Computed values

| compound | space group | system | theory | result |
|---|---|---|---|---|
| Ta$_3$Mo$_2$ | #166 | neutral Ta vacancy (next to 6 Mo and 8 Ta), cell size N$_{atoms}$ = 35 | r2SCAN+D3(BJ) | near-Fermi-level density of states (DOS, window half-width ≈ 0.4 eV) 0.803 states/eV per atom |
| PdIn3 | Cmcm | - | PET-OMat-S (machine-learned potential) | bulk elastic modulus 59 GPa |
| TiCo$_3$ | #194 | - | PBEsol | cell length a 5.029 Å; lattice constant c 8.205 Å; mass density 8.303 g/cm³; average nearest-neighbor distance 2.479 Å; shortest interatomic distance 2.436 Å |
| Mg2PdGa3 | P63/mmc | (10-10) surface, 4.5 Å film | r²SCAN | γ$_{surf}$ 0.85 J/m^2 |